DFT results

C10H8N2S2 (P2_1/c, no. 14), pressure: 1.5 GPa by HSE06+D3 -> theoretical band-gap energy 3.54 eV
Sc2BiS (R-3m) by r²SCAN -> cell volume per atom 21.9 Å3/atom
C15 TaV2 (Fd-3m) by PBEsol+DMFT -> largest persistent d-electron local moment in the paramagnet 0.219 μB, largest equal-time local magnetic moment of any d shell 1.870 μB, quasiparticle mass renormalization 1.166
Ni6SiGe (R-3m, no. 166) by PBEsol -> cell volume per atom 10.7 Å3/atom